Q: What does r²SCAN give for Fe on C's site in TaC (Fm-3m)?
A: The Bader charge of Fe is -1.34 e, the magnetic moment of Fe is 0 μB, the relaxation volume is 7.8 Å³ and the shortest Fe-Ta distance is 2.32 Å.

Q: What does r²SCAN give for Fe_N in tetragonal Mo₂N (#141)?
A: The Bader charge of Fe is -0.66 e, the magnetic moment of Fe is 0.69 μB, the relaxation volume is 10.4 Å³ and the shortest Fe-Mo distance is 2.15 Å.

Q: What does r²SCAN give for Fe_V in hexagonal VN (#187)?
A: The Bader charge of Fe is 0.96 e, the magnetic moment of Fe is 2.67 μB, the relaxation volume is 0.2 Å³, the shortest Fe-N distance is 2.11 Å and the shortest Fe-V distance is 2.61 Å.

Q: What does r²SCAN give for vacancy-mediated iron diffusion in cubic HfN (#225) (on N's site, paired with a vacancy of N)?
A: The Bader charge of Fe (at the transition state) is -1.55 e, the magnetic moment of Fe (at the transition state) is 0 μB, the relaxation volume (at the transition state) is 16.4 Å³, the shortest Fe-N distance (at the transition state) is 1.87 Å and the shortest Fe-Hf distance (at the transition state) is 2.31 Å.

Task: estimate the r²SCAN result for Fe migration by the vacancy mechanism in WSi2 (I4/mmm) (on W's site, paired with a vacancy of W).
Answer: Bader charge of Fe (in the lowest state) 0.12 e, magnetic moment of Fe (in the lowest state) 1.86 μB, relaxation volume (in the lowest state) -6.0 Å³, shortest Fe-Si distance (in the lowest state) 2.54 Å and shortest Fe-W distance (in the lowest state) 3.19 Å